First-principles data

## Be-substituted anatase TiO2 with 1 Be on the Ti sublattice and 1 vacancy on the O sublattice per 16 f.u., lowest arrangement found, stress-free, space group P1, the ideal anatase cell's axes a ≤ b
LDA results
remark: the same calculation in PBEsol on the r2SCAN+rVV10 structure missed its lab check
ε∞ along a: 6.41
relative permittivity at optical frequencies for E ∥ b: 6.30
electronic (ion-clamped) permittivity along c: 5.84

## hydroxylated α-Al2O3(0001), with 15.3 bridging OH per nm², after adsorbing 4.4 HCl per nm², 1.37 nm² cell
rev-vdW-DF2//r²SCAN+rVV10 results
ΔE_vac vs. the unmodified surface (referenced to the potential deep in the slab): 2.84 eV

## CaGaGe (P63/mmc), r2SCAN structure
PBEsol + Boltzmann transport with a constant mean free path results
remark: the same calculation in r2SCAN missed its lab check; the mean Hall coefficient's sign depends on the scattering that is assumed; so anisotropic that a polycrystal's value can lie far from the mean
ordinary Hall coefficient for B ∥ a and ωcτ ≪ 1 at 295 K (RH < 0 for electrons): -11.8 ×10⁻¹⁰ m³/C
low-field ordinary Hall coefficient RH at 295 K for B ∥ c: -3.09 ×10⁻¹⁰ m³/C
direction-averaged ordinary low-field Hall coefficient RH at 295 K (negative for electrons): -8.89 ×10⁻¹⁰ m³/C

## Ti(0001) with adsorbed OH and no other surface species or termination layer, coverage 0.84 per nm², intact
vdW-DF2 results
remark: the same calculation in r2SCAN+rVV10 missed its lab check; at best metastable, as a reacted form is lower in r2SCAN+rVV10
adsorption energy E_ads (negative = exothermic): -5.52 eV

## amorphous InGaZnO_x (In/Ga/Zn molar ratio 3/1/2), O atom (bonded to 3 In and 1 Zn; 3.23 Å from the defect) at interstitial H (charge -1; as a hydroxyl; nearest metals In at 2.6 Å, In at 2.7 Å, In at 3.0 Å, In at 3.0 Å and In at 3.1 Å)
LAK on r²SCAN geometries results
remark: such values missed their lab check; a learned potential made the glass; the structure isn't a minimum in HSE06; it may ionize in a larger cell; metals trap two of the electrons, and in HSE06 such forms are almost never as stable as charge +1; includes a lasting rearrangement of the glass
NQCC C_Q for ¹⁷O: 3.08 MHz

## gas-phase dissociative ionization e⁻ + BMe2(OSiH3) → BMe(OSiH3) + CH3⁺ + 2 e⁻
r²SCAN-D4//ωB97X-D3(BJ) results
remark: not checked against measurements
minimum energy thermochemically required for the reaction at 0 K: 14.18 eV

## erbium-doped ZrO2 in the polar Pca2_1 phase, Er on 6.25% of cation sites with compensating V_O on 1.56% of O sites, (001) film at 0% biaxial strain, one quasi-random Zr30Er2O63 cell, single domain, axis 1 the long one and 3 along the polarization as counted from fluorite
r2SCAN results
remark: not checked against measurements
effective d33 of a film clamped by its substrate, along the film normal: -3.44 pm/V

## Ne + Ni system (two neutral atoms in free space), lowest electronic state found, relative to the separate atoms
scalar-relativistic LDA results
remark: not checked against measurements
V(r = 1.6 Å): 1.135 eV
V(r = 1.8 Å): 0.405 eV
V(r = 2 Å): 0.169 eV
V(r = 2.2 Å): 0.020 eV
V(r = 2.4 Å): -0.033 eV
V(r = 2.6 Å): -0.050 eV

## otherwise uncovered Si(001)-2×1 surface, one C atom buried just below the reacting site, reaction SiH3* → SiH2* + H* (decomposition of an adsorbed fragment; the group's H moves to a surface Si atom that is three or more bonds from its site, and its Si atom bonds to a surface Si atom that is two bonds from its site) at the two atoms of one dimer (Si-SiH3 and Si-H), 2.36 nm² cell
rev-vdW-DF2//r²SCAN+rVV10 results
remark: not checked against measurements; a state with two lone dangling bonds may have a lower, spin-polarized form
E_rxn: -0.90 eV

## surface reaction CHCHCHC(ads) + O(ads) → CCHCHC(ads) + OH(ads) on Ru(10-11)
rev-vdW-DF2 results
r(C···H) of the scissile bond in the transition structure: 1.48 Å
H···O distance in the TS geometry (bond making): 1.29 Å
transition-state imaginary-mode wavenumber with immobile slab atoms, sign dropped: 1661 1/cm
net Bader charge of the adsorbate at the transition state: -1.68 e
ZPE difference between transition state and initial state: -0.13 eV

## erbium-doped ZrO2 in the polar Pca2_1 phase, Er on 12.5% of cation sites with compensating V_O on 3.12% of O sites, stress-free, one quasi-random Zr28Er4O62 cell
HSE06 results
remark: a more distorted form of the stress-free polar phase is lower
mean static dielectric constant at fixed strain: 24.7
clamped static relative permittivity along a (long axis): 20.4
static relative permittivity εr along the b axis at constant strain: 24.9
εc at fixed strain (static, polar axis): 28.8

## decomposition of SiI2N(CH3)2* into N(CH3)2* + SiI2* on the Si-terminated (021) facet of TiSi2 in the C49 structure (cell axes a < c < b)
optB88-vdW//rev-vdW-DF2 results
remark: the same calculation in rev-vdW-DF2 missed its lab check; the saddle has no imaginary mode on a rigid slab; further bonds break past the saddle
transition-state energy relative to the adsorbed reactant: 0.33 eV

## B segregated at the Σ5 (310)[001] symmetric tilt grain boundary in bcc W, one solute atom per 0.79 nm²
r2SCAN results
remark: not checked against measurements
solute segregation energy at the fracture surface, lowest-energy site of both surfaces, relative to an interstitial site in bulk W (negative means attraction to the surface): -3.87 eV

## β-Si3N4(0001) with surface group densities of 6.0 nm⁻² for OH and 6.0 nm⁻² for NH, etch step (*N)2(*NH)Si(OH) + HF(g) → (*N)2SiF(OH)···*NH2 (HF adding across the Si-N back bond (to *NH), with a neighbouring group of the surface as the proton's relay), 1.50 nm² cell
HSE06-D3(BJ)//r²SCAN+rVV10 with a CCSD(T) cluster correction results
remark: r2SCAN+rVV10 missed its lab check on barriers; the surface is metastable, as it has a lower form
forward barrier from the adsorbed state: 1.14 eV
ΔETS vs. isolated reactants: 0.75 eV
reverse barrier: 0.23 eV

## amorphous In-Ga-Zn oxide (In:Ga:Zn = 1:3:2), O atom (bonded to 1 Ga and 2 Zn; 3.58 Å from the defect) at an O vacancy holding two H (charge +2; as one H on metal and a hydroxyl; the missing O was bonded to 2 In and 1 Ga; nearest metals Ga at 1.9 Å, In at 2.1 Å, In at 2.2 Å, Ga at 3.2 Å and Ga at 3.2 Å)
r2SCAN results
remark: such values missed their lab check; a learned potential made the glass
NQCC C_Q for ¹⁷O: 5.29 MHz
quadrupole asymmetry parameter η: 0.02

## an isolated pair of neutral Ba and Hg atoms, lowest electronic state found, spin-unrestricted
scalar-relativistic ωB97M-V results
remark: unlike r2SCAN's
number of spin-up minus spin-down electrons with the atoms 0.8 Å apart: 4
number of spin-up minus spin-down electrons with the atoms 2.8 Å apart: 0.00
number of spin-up minus spin-down electrons with the atoms 3 Å apart: 0.00